{"formula": "BaP₂Zr", "sg": "R3̄m, #166", "xc": "PET-OMat-S (machine-learned potential)", "formation enthalpy [eV atom⁻¹]": -1.14}
{"formula": "defect stannite zinc indium selenide", "xc": "PET-MAD-S 1.6 (machine-learned potential)", "formation enthalpy [eV atom⁻¹]": -0.76}
{"formula": "HgZnSn2Sb4", "sg": "I-4", "xc": "r2SCAN", "formation enthalpy [eV atom⁻¹]": -0.05}
{"formula": "Ca₃Cd₄LaSi₄", "sg": "C2/m, #12", "xc": "r2SCAN", "formation enthalpy [eV atom⁻¹]": -0.43}
{"formula": "Cs₂O₃Pb₂", "sg": "I2₁3, #199", "xc": "MACE-MPA-0 (machine-learned potential)", "formation enthalpy [eV atom⁻¹]": -1.34}
{"formula": "Hg₃Se₂Sn₂Te₃", "sg": "R3m, #160", "xc": "HSE06", "remark": "doubtful: it includes the strain energy of another functional's geometry", "formation enthalpy [eV atom⁻¹]": -0.18}
{"formula": "BFSe", "sg": "Amm2, #38", "xc": "mBEEF", "remark": "doubtful: it includes the strain energy of another functional's geometry", "formation enthalpy [eV atom⁻¹]": -1.37}
{"formula": "F₆RuSb", "sg": "R3̄, #148", "xc": "r2SCAN", "formation enthalpy [eV atom⁻¹]": -2.06}
{"formula": "AgTaZr", "sg": "P4/nmm, #129", "xc": "SG4", "formation enthalpy [eV atom⁻¹]": -0.07}
{"formula": "Hf4AuGa", "sg": "I422", "xc": "PET-MAD-S 1.6 (machine-learned potential)", "formation enthalpy [eV atom⁻¹]": -0.43}
{"formula": "MoFeCoSi", "sg": "F-43m", "xc": "RPA@PBEsol", "remark": "doubtful: it includes the strain energy of another functional's geometry", "formation enthalpy [eV atom⁻¹]": -0.07}
{"formula": "CuNb", "sg": "P4/mmm, #123", "xc": "PBEsol", "formation enthalpy [eV atom⁻¹]": 0.07}
{"formula": "AlAs₄Ga₄N", "sg": "P1, #1", "xc": "LDA", "formation enthalpy [eV atom⁻¹]": -0.41}
{"formula": "FeNSc₃", "sg": "Pm3̄m, #221", "xc": "PBEsol", "formation enthalpy [eV atom⁻¹]": -0.71}
{"formula": "Fe₂NbZr", "sg": "P4/mmm, #123", "xc": "PBEsol", "formation enthalpy [eV atom⁻¹]": -0.15}
{"formula": "sodium hydrogen selenate", "sg": "I4̄, #82", "xc": "SevenNet-l3i5 (machine-learned potential)", "formation enthalpy [eV atom⁻¹]": -0.71, "observed": "NaHSeO4 (phase not stated): formation enthalpy = -821.4 kJ/mol (298 K)"}
{"formula": "KNa₂SSbSe₃", "sg": "Cm, #8", "xc": "PBEsol", "formation enthalpy [eV atom⁻¹]": -0.77}
{"formula": "AlAs₃Ga₃N", "sg": "Pm, #6", "xc": "PBEsol", "formation enthalpy [eV atom⁻¹]": -0.30}
{"formula": "SmNi2P2", "sg": "Fmmm", "xc": "PBEsol", "formation enthalpy [eV atom⁻¹]": -1.06}
{"formula": "Hf3PtZn2", "sg": "P-3m1", "xc": "r2SCAN", "formation enthalpy [eV atom⁻¹]": -0.44}
{"formula": "ClK₂ORb", "sg": "P4/mbm, #127", "xc": "LDA", "remark": "doubtful: it includes the strain energy of another functional's geometry", "formation enthalpy [eV atom⁻¹]": -1.59}
{"formula": "Ag₂In", "sg": "C2/c, #15", "xc": "PET-OMat-S (machine-learned potential)", "formation enthalpy [eV atom⁻¹]": -0.05}
{"formula": "C₂Mo₂Nb", "sg": "R3̄m, #166", "xc": "PBEsol", "formation enthalpy [eV atom⁻¹]": -0.33}
{"formula": "BaIn₂Mg", "sg": "Fm3̄m, #225", "xc": "HSE06", "formation enthalpy [eV atom⁻¹]": -0.31}
{"formula": "KBaHf2O6", "sg": "Fm-3m", "xc": "GAM", "formation enthalpy [eV atom⁻¹]": -2.59}
{"formula": "AlBP₂", "sg": "P3m1, #156", "xc": "PET-OMat-S (machine-learned potential)", "formation enthalpy [eV atom⁻¹]": -0.24}
{"formula": "HgIO₂Sb", "sg": "P2₁/m, #11", "xc": "r2SCAN", "formation enthalpy [eV atom⁻¹]": -0.91}
{"formula": "Hg4Br3Cl3I2", "sg": "Fmm2", "xc": "HSE06+D3(BJ)", "formation enthalpy [eV atom⁻¹]": -0.71}
{"formula": "AsLa₂Pd₂Sn", "sg": "P6̄m2, #187", "xc": "HSE06", "remark": "doubtful: it includes the strain energy of another functional's geometry", "formation enthalpy [eV atom⁻¹]": -1.25}
{"formula": "La₃OSc", "sg": "Pm3̄m, #221", "xc": "LDA", "formation enthalpy [eV atom⁻¹]": -1.29}
{"formula": "Al₃As₅In₃Sb", "sg": "Cm, #8", "xc": "PBEsol", "formation enthalpy [eV atom⁻¹]": -0.26}
{"formula": "MgPdNiIn", "sg": "F-43m", "xc": "BLYP", "formation enthalpy [eV atom⁻¹]": -0.40}